{"formula": "Sc₄N₂S₃", "sg": "Pnna, #52", "xc": "r2SCAN", "net magnetic moment [μB per atom]": 0.00}
{"formula": "Ta₂W₅C₂", "sg": "I4/mmm, #139", "xc": "r2SCAN", "net magnetic moment [μB per atom]": 0.00}